Computed values

We ran r2SCAN+rVV10 with HSE06 band edges on a film of NaH(100) on SnO₂(100) and found that its valence offset (film less substrate) is 2.86 eV and its conduction offset (film less substrate) is 4.90 eV.
When Ia-3 Sc2O3(110) on Fm-3m K2SnCl6(110), fit 2 is calculated with r2SCAN+rVV10 with HSE06 band edges, the valence offset (film less substrate) is 1.56 eV and the conduction offset (film less substrate) is 3.55 eV.
We ran r2SCAN+rVV10 with HSE06 band edges on Tc(0001) deposited on trigonal Si₃N₄(10-10) (remark: this method failed a lab check: a barrier's change between two metals on one substrate) and found that its electron barrier is 3.79 eV and its hole barrier is 2.35 eV.
When P63/mmc C(0001) on Pna21 ZnSiN2(100) is calculated with r2SCAN+rVV10, the shortest distance across is 3.00 Å and the interface dipole is -0.540 eV.
We ran r2SCAN+rVV10 on the TaMoN(001)/ZnTe(100) interface (remark: this method failed a lab check: work of separation) and found that its work of separation is 0.957 J/m².
We ran r2SCAN+rVV10 on the TiSe₂(0001)/NaI(100) interface (remark: this method failed a lab check: work of separation) and found that its work of separation is 0.222 J/m².
We ran r²SCAN on BiPbTl (space group No. 36) and found that its energy of formation is -0.1 eV per atom.
We ran r2SCAN+rVV10 on AlGeTe₃ (space group No. 148) and found that its hole mass in the heaviest direction is 1.53 mₑ, its holes' distance to the next band at their edge is 0.41 eV, its holes' least distance to the next band, among the states near their edge is 0.00 eV and its distance from the holes' edge to the other spin's is 0.00 eV.